DFT results

At the HSE06 hybrid DFT level, a niobium–scandium defect pair (NbZr–ScZr) in monoclinic ZrO$_{2}$ (global-minimum configuration found for each charge state) (remark: the pair may not be bound; the supercell may bias an open shell's anisotropy; not checked against measurements) shows a slope of the formation energy with tensile biaxial strain in the (001) plane (charge -2, Fermi level at the valence band top) of -97 meV/% and a slope of the formation energy with tensile strain under uniaxial stress along [100] (charge -2, Fermi level at the valence band top) of -82 meV/%.